Computed values

H transfer from adsorbed H2O2 to adsorbed acac, giving Hacac* + OOH*, on Rh(111), Hacac: acetylacetone (enol), acac: acetylacetonate by rev-vdW-DF2 (remark: this method missed its lab check; the path may rise further; only an estimate, as no saddle converged; the top lies below the separated reactants or products) -> energy barrier measured from the isolated adsorbed reactants -0.03 eV
the reaction MoO2I2* + Zn* → MoO2I* + ZnI* on Mo(110) by rev-vdW-DF2 (remark: this method missed its lab check; the barrier may be too low, as DFT didn't follow the whole path) -> energy barrier measured from the isolated adsorbed reactants 1.14 eV
Ru(0001) surface reaction step Al(CH3)2(s) + RuCl2(CO)3(s) → Al(CH3)2Cl(s) + RuCl(CO)3(s), with (s) denoting an adsorbed surface species by optB88-vdW//rev-vdW-DF2 (remark: the same calculation in rev-vdW-DF2 missed its lab check; only an estimate, as no saddle converged) -> energy barrier measured from the isolated adsorbed reactants 0.25 eV
H transfer from CH3CH2OH* to hfac* to form Hhfac* and CH3CH2O* on the Ir(111) surface, Hhfac: hexafluoroacetylacetone (enol), hfac: hexafluoroacetylacetonate by optB88-vdW//rev-vdW-DF2 (remark: the same calculation in rev-vdW-DF2 missed its lab check; a lower minimum lies just before the saddle; the top lies below the separated reactants or products) -> energy barrier measured from the isolated adsorbed reactants -0.02 eV